Calculated properties

[DFT-r2SCAN] Ba2CaCu3F14 (C2/c): ∂Eg/∂p = -16.6 meV/GPa, calculated band gap volume deformation potential = 1.16 eV, calculated rate of change of the minimum vertical gap with the natural logarithm of volume = 1.19 eV, logarithmic volume derivative of the magnetic moment = 0.01, bulk modulus of elasticity = 69.9 GPa
[DFT-r2SCAN] cubic antiperovskite lithium oxybromide: ∂Eg/∂p = 23.2 meV/GPa, calculated band gap volume deformation potential = -1.24 eV, calculated rate of change of the minimum vertical gap with the natural logarithm of volume = -1.24 eV, bulk modulus of elasticity = 53.3 GPa
[DFT-r2SCAN] NaTiVS4 (Cm): ∂Eg/∂p = -37.3 meV/GPa, calculated band gap volume deformation potential = 1.50 eV, calculated rate of change of the minimum vertical gap with the natural logarithm of volume = 1.26 eV, logarithmic volume derivative of the magnetic moment = 0.11, bulk modulus of elasticity = 40.2 GPa
[r2SCAN+U] Zn2TiWO6 (R3): ∂Eg/∂p = -3.0 meV/GPa, calculated band gap volume deformation potential = 0.63 eV, calculated rate of change of the minimum vertical gap with the natural logarithm of volume = 0.57 eV, logarithmic volume derivative of the magnetic moment = 0.22, bulk modulus of elasticity = 214 GPa
[r2SCAN+U] LiVO(PO4)·2H2O (Cmce): ∂Eg/∂p = 5.2 meV/GPa, calculated band gap volume deformation potential = -0.34 eV, calculated rate of change of the minimum vertical gap with the natural logarithm of volume = -0.36 eV, logarithmic volume derivative of the magnetic moment = 0.10, bulk modulus of elasticity = 65.2 GPa
[r2SCAN+rVV10] Bi2GeSe4 (R3m): ∂Eg/∂p = 36.0 meV/GPa, calculated band gap volume deformation potential = -1.12 eV, calculated rate of change of the minimum vertical gap with the natural logarithm of volume = -0.16 eV, bulk modulus of elasticity = 31.2 GPa
[DFT-r2SCAN] NbVO5 (P4/nmm): ∂Eg/∂p = 2.4 meV/GPa, calculated band gap volume deformation potential = -0.21 eV, calculated rate of change of the minimum vertical gap with the natural logarithm of volume = -0.21 eV, bulk modulus of elasticity = 85.9 GPa
[r2SCAN+rVV10] CH2ClHgN5 (P2_1/c): ∂Eg/∂p = 36.3 meV/GPa, calculated band gap volume deformation potential = -1.14 eV, calculated rate of change of the minimum vertical gap with the natural logarithm of volume = -1.56 eV, bulk modulus of elasticity = 31.4 GPa